Simulation summary

We ran r2SCAN on TaB3 (R-3m) and found that its ρ_calc is 9.03 g/cm3, its cohesive energy (E_coh) is 7.09 eV per atom and its DOS at the Fermi level is 0.35 per eV per atom.

When the manganese rhodium hydride MnRhH2 (P4/mmm, No. 123) is calculated with r2SCAN, the E_form is -0.22 eV per atom.

We ran PBE on Fe2TiSb (Fm-3m) and found that its average volume per atom is 13.9 Å^3/atom.

We ran r2SCAN on BaCdZn (P63/mmc) and found that its E_form is -0.27 eV per atom.